Calculated properties

With MACE-MPA-0 (machine-learned potential), we obtain for Li2Tl2STe3 in C2, #5 a bulk modulus of 24 GPa. Calculations on potassium indium double tungstate in P-3m1, #164 with DFT (PBEsol) yield a bulk modulus of 32 GPa. With HSE06 hybrid DFT, we obtain for RuCuAl4 in R-3m, #166 a bulk modulus of 104 GPa. With DFT (PBEsol), we obtain for Ru3ZnSiGe in I4/mmm a bulk modulus of 231 GPa. With PET-MAD-S 1.6 (machine-learned potential), we obtain for Y2Cu2Te3S in Cm, #8 a bulk modulus of 57 GPa. Calculations on Nb2VC3 in P4/mmm, #123 with DFT (PBEsol) yield a bulk modulus of 316 GPa. With PET-OMat-S (machine-learned potential), we obtain for ScIrCoAl in F-43m, #216 a bulk modulus of 170 GPa. With DFT (PBEsol), we obtain for In5Ga2As3Sb4 in R3m a bulk modulus of 49 GPa. With SevenNet-0 (machine-learned potential), we obtain for LaY3In4O12 in Pm, #6 a bulk modulus of 139 GPa. Calculations on CdHfN2 in I41/amd, #141 with SG4 yield a bulk modulus of 193 GPa. With MACE-MPA-0 (machine-learned potential), we obtain for Ba4YLu3O10 in C2, #5 a bulk modulus of 91 GPa. With DFT (PBEsol), we obtain for SrCaAgSb in F-43m, #216 a bulk modulus of 42 GPa. With SevenNet-l3i5 (machine-learned potential), we obtain for PtAlO4 in Cmmm, #65 a bulk modulus of 198 GPa. With PET-OMAD-S+D3(BJ) (machine-learned potential), we obtain for Li6S2Se in I4/mmm a bulk modulus of 44 GPa. With PET-OMat-S (machine-learned potential), we obtain for V6RhSi in Pm-3, #200 a bulk modulus of 197 GPa. With r2SCAN meta-GGA, we obtain for ordered Si0.25Sn0.75O2 in C2/m, #12 a bulk modulus of 223 GPa. Calculations on W2SO5 in P4mm, #99 with PET-MAD-S 1.6 (machine-learned potential) yield a bulk modulus of 52 GPa. Calculations on Cd2MgS2Te in I-4m2, #119 with SevenNet-l3i5 (machine-learned potential) yield a bulk modulus of 46 GPa. Calculations on CoAuAg2 in R3m, #160 with EAM (force field) yield a bulk modulus of 131 GPa. Calculations on SrPt2GaAl in I-4m2, #119 with HSE06 hybrid DFT yield a bulk modulus of 94 GPa. Calculations on Mo3V in Cmcm with MACE-MPA-0 (machine-learned potential) yield a bulk modulus of 294 GPa. With SevenNet-0 (machine-learned potential), we obtain for HfPtAu2 in P4/mmm, #123 a bulk modulus of 189 GPa. With PBEsol0+SOC, we obtain for Tl2LiAgThO4 in Cm a bulk modulus of 36 GPa. Calculations on ordered Hg0.8Zn0.2S in R3m, #160 with DFT (PBEsol) yield a bulk modulus of 62 GPa.